{"compound": "InGaZnO4 in a low-density amorphous state at 5.24 g/cm³", "system": "Ga atom (bonded to 4 O; 3.15 Å from the defect) at an O vacancy (charge +2; the missing O was bonded to 1 In and 2 Zn; nearest metals Zn at 2.2 Å, In at 2.4 Å, Zn at 3.0 Å, Ga at 3.1 Å and Ga at 3.2 Å)", "method": "r2SCAN", "remark": "such values missed their lab check; a learned potential made the glass", "C_Q(⁷¹Ga) [MHz]": -17.6, "asymmetry parameter η of the electric field gradient tensor": 0.57}